DFT results

According to DFT-r2SCAN, In2Cu2TeS3 (C2) has an energy of formation of -0.55 eV/atom.
According to DFT-r2SCAN, Al17CuBa7Se32 (P1) has a density of 4.09 g/cm³, an energy above competing phases of 45 meV/atom and a cohesive energy of 4.20 eV/atom.
At the DFT-r2SCAN level, NiNaKP2 (Fmmm) shows a calculated band gap of 0.00 eV.
At the r2SCAN+U level, the V2Y5O12 (10-1) surface (P-1) shows a work function of 4.11 eV.
At the DFT-r2SCAN level, Sc5Hg2B8 (Immm) shows a density of 6.50 g/cm³, an energy above competing phases of 70 meV/atom, a cohesive energy of 5.43 eV/atom and a states at Fermi level of 0.28 per eV per atom.
At the DFT-r2SCAN level, KSrSiTe3 (Cmcm) shows a volume of 39.3 Å³/atom.
At the DFT-r2SCAN level, Pt7Mg4Pr23 (P63mc) shows a bulk modulus of 51 GPa.
According to DFT-r2SCAN, interstitial H (H_i) in Ti7B4C5 (R-3m) has a change of the cell's net moment with one H atom added of 0.00 μB.
According to DFT-r2SCAN, CdAg2Ba2Te2SeF2 (Imm2) has an energy of formation of -1.86 eV/atom.
Experiment gives SnO (P4/nmm) a band gap of 0.7 eV (indirect, approximate). At the HSE06 with spin-orbit coupling level, α-tin monoxide shows a calculated band gap of 0.27 eV.
At the r2SCAN+rVV10 level, Sr3Te2Br2 (I213) shows a density of 4.68 g/cm³, an energy above competing phases of 90 meV/atom and a cohesive energy of 4.09 eV/atom.
According to DFT-r2SCAN, the InPtMg2 (11-20) surface (P63/mmc) has a surface energy of 1.07 J/m2.
According to DFT-r2SCAN, CrAl2C2 (C2) has a volume of 11.5 Å³/atom.
At the r2SCAN+rVV10 level, La2PtSb2 (I-42d) shows a net moment of 0.00 μB/atom.
According to r2SCAN+rVV10, BiIn2P (I-42d) has an energy of the cheapest swap of two unlike atoms of 1.65 eV.
According to DFT-r2SCAN, BeMgSe2 (Pna21) has a bulk modulus of 62 GPa.
According to DFT-PBEsol, Ta2Os5GeB2 (P4/mbm) has a density of 18.17 g/cm³, an energy above competing phases of -4 meV/atom and a states at Fermi level of 0.36 per eV per atom.
According to r2SCAN+U, Cs3VMo2(SO4)6 (P-3) (remark: the magnetic order is undecided) has a net moment of 0.22 μB/atom.
At the DFT-HSE06 level, Al2GeO5 (C2/c) shows a calculated band gap of 6.26 eV.
According to DFT-r2SCAN, Pa4N6Te (I4/mmm) has a volume of 16.3 Å³/atom.
According to DFT-r2SCAN, the TiGeSi10N16 (30-1) surface (Pm) (remark: may be polar) has a surface energy of 2.23 J/m2.
At the DFT-r2SCAN level, AlReSi (P4/nmm) shows a density of 9.89 g/cm³, an energy above competing phases of -126 meV/atom and a cohesive energy of 5.79 eV/atom.
According to DFT-r2SCAN, Bi4Pb3Pd3 (I4/m) (slab: large) (remark: −0.85 eV on another face) has an adsorption energy of CO by r2SCAN of -1.47 eV.
According to r2SCAN+rVV10, the (0001) surface of NaSnTe (P-3m1) has a work function of 3.67 eV.